First-principles data

Within PET-OMat-S+D3(BJ) (machine-learned potential), rhombohedral ordered AlP<sub>0.6</sub>As<sub>0.4</sub> in R3m (remark: without LO-TO splitting) is found to have a top optical phonon of 463 cm-1. Within PET-OMAD-S (machine-learned potential), trigonal TaNbC in P3m1 (remark: without LO-TO splitting) is found to have a top optical phonon of 647 cm-1. orthorhombic YSc<sub>2</sub>In<sub>2</sub>N<sub>5</sub> in Immm was studied in PET-OMAD-S (machine-learned potential) (remark: without LO-TO splitting), where its top optical phonon equals 604 cm-1. MgTaNbO6 in P42nm was studied in MACE-MPA-0+D3(BJ) (machine-learned potential) (remark: without LO-TO splitting), where its top optical phonon equals 861 cm-1. orthorhombic RbRu<sub>2</sub>Ge<sub>2</sub> in Fddd was studied in MACE-MPA-0 (machine-learned potential) (remark: without LO-TO splitting), where its top optical phonon equals 244 cm-1. trigonal Mg<sub>2</sub>CdZnO<sub>4</sub> in P3m1 was studied in r2SCAN meta-GGA (remark: without LO-TO splitting), where its top optical phonon equals 641 cm-1. rhombohedral GaAlPSb in R3m was studied in DFT (PBEsol) (remark: without LO-TO splitting), where its top optical phonon equals 420 cm-1. Li4Mg2AuGa in R3m was studied in DFT (PBE) (remark: without LO-TO splitting), where its top optical phonon equals 353 cm-1.